First-principles data

Formula, Symmetry, Case, Method, Remark, Mean Fermi velocity [×10⁵ m/s]
D0a NbPt3, -, "r2SCAN structure, axes a < c < b", LAK, -, 4.51
cubic Li2PtIn, F-43m, r2SCAN structure, GGA-PBEsol, -, 9.49
antiperovskite Y3TlC, Pm-3m, r2SCAN structure, r2SCAN+SOC, "its Fermi surface is small, so slight doping could change this greatly", 2.13
Fe2P-type Pt2Ge, -, r2SCAN structure, GGA-PBEsol, -, 7.17
cubic WAl12, Im-3, r2SCAN structure, r2SCAN+SOC, -, 6.10
ZrTe3, P21/m, "r2SCAN structure, axes b < a < c", HSE, "without dispersion, so weakly bound layers or chains may lie too far apart", 5.04
rhombohedral Nb2Be17, R-3m, r2SCAN structure, HSE, -, 6.91
orthorhombic NbPtGe, Pnma, "r2SCAN structure, axes b < a < c", r²SCAN, -, 3.10
tetragonal La2H5, I41/amd, r2SCAN structure, GGA-PBEsol, -, 3.82
hexagonal MoNiP2, P63/mmc, r2SCAN structure, HSE, -, 5.56
cubic Y3Ni6Ga2, Im-3m, r2SCAN structure, r2SCAN+SOC, -, 2.36
HfGa2-type TiAl2, -, r2SCAN structure, HSE, -, 5.95
ZrAuGa, P-6m2, r2SCAN structure, r²SCAN, -, 4.13
orthorhombic Ir2Si, Pnma, "r2SCAN structure, axes b < a < c", GGA-PBEsol, -, 3.44
γ-Nb4N3, I4/mmm, r2SCAN structure, r2SCAN+SOC, -, 6.56
Ca5Pt3, I4/mcm, r2SCAN structure, LAK, -, 5.01
orthorhombic ZrIr, Cmcm, "r2SCAN structure, axes a < c < b", r2SCAN+SOC, -, 5.93
CaCdPb, P-62m, r2SCAN structure, GGA-PBEsol, -, 5.88
tetragonal YRu2Ge2, I4/mmm, r2SCAN structure, r²SCAN, -, 5.79
hexagonal LaZnGa, P63/mmc, r2SCAN structure, r²SCAN, -, 5.05
alpha-ThSi2-type calcium disilicide, -, r2SCAN structure, GGA-PBEsol, -, 7.19
hexagonal Mg3Pd, P63/mmc, r2SCAN structure, r2SCAN+SOC, -, 9.08
CaZnGe, P63/mmc, r2SCAN structure, HSE, "its Fermi surface is small, so slight doping could change this greatly", 3.99
niobium trisulphide-HP, P21/m, "r2SCAN structure, axes b < a < c", r²SCAN, "without dispersion, so weakly bound layers or chains may lie too far apart", 4.83
HfSn, P213, r2SCAN structure, GGA-PBEsol, the lattice has imaginary phonons at 295 K in one or more functionals, 3.22
Pd5CdP, P4/mmm, r2SCAN structure, LAK, -, 6.96
rhombohedral HfNi3, R-3m, r2SCAN structure, GGA-PBEsol, -, 4.12
rhombohedral BaNi12B6, R-3m, r2SCAN structure, r²SCAN, -, 2.85
L12 Al3Lu, Pm-3m, r2SCAN structure, r2SCAN+SOC, -, 10.4
monoclinic La6Ge3I5, C2/m, "r2SCAN structure, axes b < c < a", HSE, "without dispersion, so weakly bound layers or chains may lie too far apart", 5.13
orthorhombic YCoC2, Amm2, "r2SCAN structure, axes a < b < c", r²SCAN, -, 2.67
CsCl-type YMg, -, r2SCAN structure, r2SCAN+SOC, -, 4.19